Calculated properties

## Zr-Ag-Pd-Sn compound ZrAgPdSn in #216
DFT (LDA) results
remark: doubtful: it includes the strain energy of another functional's geometry
energy of mixing from ZrPd2Sn and ZrAg2Sn in the Fm-3m structure: -28.05 meV/atom

## Ba-Ag-Zn compound BaAgZn₂ in #166
DFT-PBEsol results
elastic constant C13: 21.25 GPa
elastic constant C33: 58.26 GPa
elastic constant C44: 7.98 GPa
Poisson's ratio (Hill average): 0.352
longitudinal speed of sound in a polycrystal: 3.170 km/s
transverse speed of sound in a polycrystal: 1.513 km/s